Computed values

the aqueous cleavage of the As-O bond of As(OH)2-OAs(OH)2 (a cluster model of the native oxide of a III-V compound of As) by HF2⁻ (adduct-free direct pathway, 1 M etchant, 3 added explicit waters) was studied in ωB97M-V/SMD//B3LYP-D4 (remark: this method missed its lab check), where its electronic energy change on forming the reactant complex from the isolated reactants equals -61.2 kJ/mol, its electronic energy of the transition state relative to the separated reactants (As-F forms, As-O breaks and H transfer) equals 0.8 kJ/mol and its electronic energy of the product complex relative to the isolated reactants equals -63.7 kJ/mol.
the aqueous cleavage of the Si-C bond of Si(OH)3-CH2Cl (a cluster model of a low-k film, as made or after a plasma) by HF2⁻ (3 extra explicit H2O, [etchant] = 1 M, associative pathway) was studied in ωB97M-V/SMD//B3LYP-D4 (remark: this method missed its lab check), where its electronic energy change on forming the reactant complex from the isolated reactants equals -58.4 kJ/mol, its relative electronic energy of TS1 (Si–F formation and H transfer, separated reactants set to zero) equals -17.3 kJ/mol, its adduct-intermediate electronic energy measured from the reactants at infinite separation equals -37.2 kJ/mol, its electronic energy of transition state 2, where the silicon–carbon bond breaks and 3 hydrogen transfers occur, relative to infinitely separated reactants equals 64.4 kJ/mol and its electronic energy of the product complex relative to the isolated reactants equals -159.2 kJ/mol.